Compound & System & Functional & Remark & Result \\
\hline
amorphous Al$_2$O$_3$ with 7.2×10¹⁴ OH/cm² & reaction [C6H4N3]* + MoCl5 → Cl* + [C6H4N3]MoCl4 at a full inhibitor layer of benzotriazole (bound by benzotriazole + OH* → C6H4N3* + H2O; 3.6 per nm²), supercell area of 1.11 nm² & HSE06-D3(BJ)//r²SCAN+rVV10 & not checked against measurements; from a constrained structure, not a true saddle; one patch of a glass that a learned potential made; the slab has a lower form & TS energy relative to separated reactants 1.73 eV; activation barrier relative to the adsorbed state 2.44 eV \\
bare C54-TiSi$_2$(001) slab & reaction Ru(tmm)(CO)3 → Ru(tmm)(CO)2* + CO* (Ru(tmm)(CO)3 = tricarbonyl(trimethylenemethane)ruthenium) at a full inhibitor layer of (dimethylamino)trimethylsilane (bound by SiMe3(NMe2) → SiC3H9* + C2H6N*; 1.3 per nm²), supercell area of 1.57 nm² & r²SCAN+rVV10 & not checked against measurements; from a constrained structure, not a true saddle; the inhibitors move aside, over an unknown barrier; the slab has a lower form & TS energy relative to separated reactants -1.02 eV; ΔE$_{TS}$ = E$_{TS}$(with inhibitor) − E$_{TS}$(without inhibitor), best site on each surface 1.37 eV \\
bare ruthenium(0001) & reaction Ru(EtCp)2 → C14H17Ru* + H* (by C-H scission; Ru(EtCp)2 = bis(ethylcyclopentadienyl)ruthenium) at a full inhibitor layer of acetylacetone (enol) (bound by Hacac → C5H7O2* + ½ H2; 2.5 per nm²), less one molecule per cell,, supercell area of 1.57 nm² & r²SCAN+rVV10 & not checked against measurements & TS energy relative to separated reactants -0.38 eV; activation barrier relative to the adsorbed state 0.74 eV; ΔE$_{TS}$ = E$_{TS}$(with inhibitor) − E$_{TS}$(without inhibitor), best site on each surface 1.91 eV; reaction energy to the adsorbed products, relative to the separated reactants -1.13 eV \\
amorphous HfO$_2$ with 6.7×10¹⁴ OH/cm² & reaction O-H* + Hf(NMe2)4 → O-Hf(NMe2)3* + HNMe2 (Hf(NMe2)4 = tetrakis(dimethylamido)hafnium) at a full inhibitor layer of chlorotrimethylsilane (bound by SiMe3Cl + H* → SiC3H9* + HCl; 2.5 per nm²), supercell area of 1.19 nm² & rev-vdW-DF2//r²SCAN+rVV10 & not checked against measurements; a surface atom is drawn up, over an unknown barrier; from a constrained structure, not a true saddle; one patch of a glass that a learned potential made; the true top may be higher & TS energy relative to separated reactants 0.79 eV; activation barrier relative to the adsorbed state 1.52 eV; ΔE$_{TS}$ = E$_{TS}$(with inhibitor) − E$_{TS}$(without inhibitor), best site on each surface 2.46 eV \\
organosilicate glass (SiCOH) with CH2 as a quarter of its bridges (modelled as Si32C16O48H32) & reaction Si-C + H2O → Si-OH + H-C of one molecule with one Si-C bond, at one 1.87 Å bond picked as typical, with the attacked Si bonded to 2 O and 2 C, and the leaving C to 2 H and 2 Si at angles of 108°, 108° and 120° to the bond & r²SCAN on r²SCAN+rVV10 geometries & barely checked against measurements; the glass is a bond-switching model; probably about 0.2 eV too low, to judge by coupled cluster on molecules & reaction barrier measured from the free molecule and the empty glass 2.01 eV; E$_{act}$ with respect to the molecule's most favorable state next to the bond 2.28 eV \\
TiN(100) (clean surface) & reaction W(CO)6 → W(CO)5* + CO* at a full inhibitor layer of butanethiol (bound by BuSH → C4H9S* + ½ H2; 5.6 per nm²), less one molecule per cell,, supercell area of 1.78 nm² & r²SCAN+rVV10 & not checked against measurements; an unconfirmed saddle; the reference layer relaxed to a lower form & TS energy relative to separated reactants 2.38 eV; ΔE$_{TS}$ = E$_{TS}$(with inhibitor) − E$_{TS}$(without inhibitor), best site on each surface 3.52 eV \\
amorphous Ta$_2$O$_5$ with 4.7×10¹⁴ OH/cm² & reaction [C5H7O2]* + MoCl5 → Cl* + [C5H7O2]MoCl4* at a full inhibitor layer of acetylacetone (enol) (bound by Hacac + OH* → C5H7O2* + H2O; 3.1 per nm²), supercell area of 1.27 nm² & optB88-vdW//r²SCAN+rVV10 & not checked against measurements; a higher saddle may lie on the way; an unconfirmed saddle; one patch of a glass that a learned potential made; the slab has a lower form & TS energy relative to separated reactants 0.28 eV; activation barrier relative to the adsorbed state 1.45 eV \\
amorphous Si$_{40}$C$_{44}$H$_{60}$ (SiC:H, [H] = 42 at.%) & reaction Si-H + HF → Si-F + H2 of one molecule with one Si-H bond, local geometry of one 1.49 Å bond selected for an energetically low transition state: target Si 1.49 Å from its H and 1.85, 1.93 and 1.97 Å from its three C, outgoing H linked to 1 Si & rev-vdW-DF2 on r²SCAN+rVV10 geometries & barely checked against measurements; the glass is a bond-switching model; probably about 0.2 eV too low, to judge by coupled cluster on molecules & reaction barrier measured from the free molecule and the empty glass 0.83 eV; E$_{act}$ with respect to the molecule's most favorable state next to the bond 1.10 eV \\
amorphous Si3N4 with 4.3 NH2 and 4.3 NH per nm² & reaction [C2H3O2]* + Mo(PhEt)2 → [C2H3O2]Mo(PhEt)* + PhEt (Mo(PhEt)2 = bis(ethylbenzene)molybdenum) at a full inhibitor layer of acetic acid (bound by AcOH + NH2* → C2H3O2* + NH3; 4.3 per nm²), 1.16 nm² cell & rev-vdW-DF2//r²SCAN+rVV10 & not checked against measurements; from a constrained structure, not a true saddle; its edge-sharing tetrahedra may be unusually reactive; one patch of a glass that a learned potential made; the slab has a lower form; the top may be a constrained point on the way into the layer & TS energy relative to separated reactants 1.52 eV \\
bare Cu(111) & reaction CoCp2 → Co(C5H5)* + C5H5* (CoCp2 = bis(cyclopentadienyl)cobalt) at a full inhibitor layer of aniline (bound by aniline → C6H6N* + ½ H2; 5.4 per nm²), 1.48 nm² cell & optB88-vdW//r²SCAN+rVV10 & not checked against measurements; a surface atom is drawn up, over an unknown barrier; from a constrained structure, not a true saddle & TS energy relative to separated reactants 3.03 eV; activation barrier relative to the adsorbed state 3.80 eV; ΔE$_{TS}$ = E$_{TS}$(with inhibitor) − E$_{TS}$(without inhibitor), best site on each surface 2.41 eV \\
amorphous Si$_{36}$N$_{22}$C$_{28}$H$_{54}$ (SiCN:H, [H] = 39 at.%) & reaction Si-N + NH3 → Si-NH2 + H-N of one molecule with one Si-N bond, one Si–N bond (1.77 Å) selected for a low-lying TS, with 2 N and 2 C on the attacked Si, and 1 H and 2 Si on the leaving N, whose other bonds make angles of 116° and 118° with it & PBE0-D3(BJ) on r²SCAN+rVV10 geometries & barely checked against measurements; the glass is a bond-switching model; probably about 0.2 eV too low, to judge by coupled cluster on molecules & reaction barrier measured from the free molecule and the empty glass 0.70 eV; E$_{act}$ with respect to the molecule's most favorable state next to the bond 1.15 eV \\
methylated amorphous SiO$_2$ as a model for SiOCH, with 2.8 Si–CH$_3$ nm⁻² and 1.4 OH nm⁻² & reaction O-[C4H12NSi]* + MoCl5 → O-MoCl4* + [C4H12NSi]Cl at a full inhibitor layer of bis(dimethylamino)dimethylsilane (bound by SiMe2(NMe2)2 + H* → SiC4H12N* + C2H7N; 0.7 per nm²), supercell area of 1.45 nm² & optB88-vdW//r²SCAN+rVV10 & not checked against measurements; one patch of a glass that a learned potential made; the slab may have a lower form & TS energy relative to separated reactants 1.76 eV; reaction energy to the adsorbed products, relative to the separated reactants -0.76 eV; reaction energy from the separated reactants to the separated products 0.16 eV \\
bare cobalt(0001) & reaction [C2H3O2]* + Ru(tmm)(CO)3 → [C2H3O2]Ru(tmm)(CO)2* + CO (Ru(tmm)(CO)3 = tricarbonyl(trimethylenemethane)ruthenium) at a full inhibitor layer of acetic acid (bound by AcOH → C2H3O2* + ½ H2; 6.8 per nm²), less one molecule per cell,, supercell area of 1.47 nm² & optB88-vdW//r²SCAN+rVV10 & not checked against measurements; from a constrained structure, not a true saddle; the true top may be higher & TS energy relative to separated reactants 1.08 eV; activation barrier relative to the adsorbed state 1.94 eV \\
amorphous InGaZnO4 with 6.9 OH per nm² & reaction [C4H9S]* + MoO2Cl2 → Cl* + [C4H9S]MoO2Cl at a full inhibitor layer of butanethiol (bound by BuSH + OH* → C4H9S* + H2O; 5.2 per nm²), 1.16 nm² cell & optB88-vdW//r²SCAN+rVV10 & not checked against measurements; one patch of a glass that a learned potential made; the slab has a lower form; the top may be a constrained point on the way into the layer & TS energy relative to separated reactants -0.14 eV \\
bare tungsten(110) & reaction HfCp(NMe2)3 → Hf(C5H5)(NMe2)2* + NMe2* (HfCp(NMe2)3 = (cyclopentadienyl)tris(dimethylamido)hafnium) at a full inhibitor layer of butanal (bound by butanal → C4H7O* + ½ H2; 4.0 per nm²), supercell area of 1.48 nm² & optB88-vdW//r²SCAN+rVV10 & not checked against measurements; from a constrained structure, not a true saddle; the inhibitors move aside, over an unknown barrier & TS energy relative to separated reactants 2.91 eV; activation barrier relative to the adsorbed state 3.75 eV; ΔE$_{TS}$ = E$_{TS}$(with inhibitor) − E$_{TS}$(without inhibitor), best site on each surface 5.14 eV \\
organosilicate glass (SiCOH) with two methyl groups to three Si (modelled as Si27C18O45H54) & reaction Si-O + HF → Si-F + H-O of one molecule with one Si-O bond, lowest found in a search over such bonds & PBE0-D3(BJ) on r²SCAN+rVV10 geometries & barely checked against measurements; the glass is a bond-switching model; probably about 0.2 eV too low, to judge by coupled cluster on molecules & reaction barrier measured from the free molecule and the empty glass 0.69 eV \\
amorphous SiOCN with 11% H (modelled as Si40O40N18C10H14) & reaction Si-O + NH3 → Si-NH2 + H-O of one molecule with one Si-O bond, at one 1.64 Å bond picked as typical, with the attacked Si bonded to 4 O, and the leaving O to 2 Si at an angle of 114° to the bond & r²SCAN+rVV10 & barely checked against measurements; the glass is a bond-switching model; probably about 0.2 eV too low, to judge by coupled cluster on molecules; the search may have missed a lower form & reaction barrier measured from the free molecule and the empty glass 1.87 eV; E$_{act}$ with respect to the molecule's most favorable state next to the bond 2.24 eV \\
bare molybdenum(110) & reaction [C4H7O]* + Mo(PhEt)2 → [C4H7O]Mo(PhEt)* + PhEt (Mo(PhEt)2 = bis(ethylbenzene)molybdenum) at a full inhibitor layer of butanal (bound by butanal → C4H7O* + ½ H2; 5.9 per nm²), less one molecule per cell,, supercell area of 1.54 nm² & rev-vdW-DF2//r²SCAN+rVV10 & not checked against measurements; from a constrained structure, not a true saddle; the true top may be higher & TS energy relative to separated reactants 2.89 eV; activation barrier relative to the adsorbed state 3.44 eV \\
hydrogenated amorphous silicon carbonitride (SiCN:H) with 21% H (modelled as Si46N32C26H28) & reaction Si-C + H2O → Si-OH + H-C of one molecule with one Si-C bond, at one 2.08 Å bond picked as typical, with the attacked Si bonded to 1 H, 1 N and 2 C, and the leaving C to 1 H and 3 Si at angles of 93°, 120° and 138° to the bond & r²SCAN+rVV10 & barely checked against measurements; the glass is a bond-switching model; this glass's gap and easiest reactions may be those of defects; probably about 0.2 eV too low, to judge by coupled cluster on molecules & reaction barrier measured from the free molecule and the empty glass 1.39 eV; E$_{act}$ with respect to the molecule's most favorable state next to the bond 1.22 eV \\
Si(100)-(2×1), with one H on each dimer atom, carrying the product of Si-H* + MoCl5 → Si-MoCl4* + HCl & reaction MoCl4* + H2 → MoHCl3* + HCl, supercell area of 1.18 nm² & HSE06-D3(BJ)//r²SCAN+rVV10 with a ωB97M-V cluster correction & not checked against measurements & TS energy relative to separated reactants 0.81 eV; reaction energy to the adsorbed products, relative to the separated reactants 0.52 eV; reaction energy from the separated reactants to the separated products 0.71 eV; reaction energy for desorption of the gaseous product 0.19 eV \\
amorphous Nb2O5 & reaction Nb-O + H2O → Nb-OH + H-O of one molecule with one Nb-O bond, at one 2.05 Å bond picked as typical, with the attacked Nb bonded to 7 O, and the leaving O to 2 Nb at an angle of 110° to the bond & r²SCAN on r²SCAN+rVV10 geometries & barely checked against measurements; a learned potential made the glass; other bonds change too; probably about 0.2 eV too low, to judge by coupled cluster on molecules; the search is unsure in glasses with a metal; the attacked bond doesn't fully break & reaction barrier measured from the free molecule and the empty glass 0.89 eV \\
hydroxylated m-ZrO$_2$(-111) surface (4.5 bridging OH/nm²) & reaction O-H* + MoCp2H2 → O-MoH(C5H5)2* + H2 (MoCp2H2 = bis(cyclopentadienyl)dihydridomolybdenum), supercell area of 1.33 nm² & rev-vdW-DF2//r²SCAN+rVV10 & r2SCAN+rVV10 missed its lab check on barriers & TS energy relative to separated reactants 1.03 eV \\
amorphous SiBCN (hydrogen content 8 at.%, cell composition Si$_{28}$B$_{24}$N$_{54}$C$_8$H$_{10}$) & reaction Si-C + H2O → Si-OH + H-C of one molecule with one Si-C bond, for one representative 1.81 Å Si–C bond, attacked Si coordinated by 2 N and 2 C, leaving C by 2 B and 2 Si, at 81°, 104° and 132° to the breaking bond & r²SCAN+rVV10 & barely checked against measurements; the glass is a bond-switching model; other bonds change too; this glass's gap and easiest reactions may be those of defects; probably about 0.2 eV too low, to judge by coupled cluster on molecules; the attacked bond doesn't fully break & reaction barrier measured from the free molecule and the empty glass 2.33 eV; E$_{act}$ with respect to the molecule's most favorable state next to the bond 3.07 eV \\
disordered RuO$_2$ layer on Ru(0001), with 3.8 OH per nm² (a model of ruthenium's native oxide) & reaction Ru(tmm)(CO)3 → Ru(tmm)(CO)2* + CO* (and then CO leaves to the gas; Ru(tmm)(CO)3 = tricarbonyl(trimethylenemethane)ruthenium), supercell area of 1.57 nm² & RPBE//r²SCAN+rVV10 & r2SCAN+rVV10 missed its lab check on barriers; its electronic state is in doubt; one patch of a glass that a learned potential made & TS energy relative to separated reactants 2.24 eV \\
amorphous TiO$_2$ with 4.1×10¹⁴ OH/cm² & reaction O-H* + Ru(tmm)(CO)3 → O-Ru(CO)3(tmm·H)* (Ru(tmm)(CO)3 = tricarbonyl(trimethylenemethane)ruthenium) at a full inhibitor layer of 3-hexyne (bound by hexyne + H* → C6H11*; 2.7 per nm²), less one molecule per cell,, supercell area of 1.46 nm² & HSE06-D3(BJ)//r²SCAN+rVV10 & not checked against measurements; one patch of a glass that a learned potential made & TS energy relative to separated reactants 0.64 eV; activation barrier relative to the adsorbed state 1.38 eV; ΔE$_{TS}$ = E$_{TS}$(with inhibitor) − E$_{TS}$(without inhibitor), best site on each surface 0.43 eV; reaction energy to the adsorbed products, relative to the separated reactants -0.63 eV \\
methyl-terminated OSG (SiCOH) with Me/Si = 1.0 (Si$_{22}$C$_{22}$O$_{33}$H$_{66}$ cell) & reaction Si-CH3 + H2 → Si-H + CH4 of one molecule with one Si-CH3 bond, for one representative 1.84 Å Si–C bond, attacked Si coordinated by 3 O and 1 C, leaving C by 3 H and 1 Si, at 110°, 111° and 113° to the breaking bond & PBE0-D3(BJ) on r²SCAN+rVV10 geometries & barely checked against measurements; the glass is a bond-switching model; other bonds change too; probably about 0.2 eV too low, to judge by coupled cluster on molecules & reaction barrier measured from the free molecule and the empty glass 3.08 eV; E$_{act}$ with respect to the molecule's most favorable state next to the bond 3.11 eV \\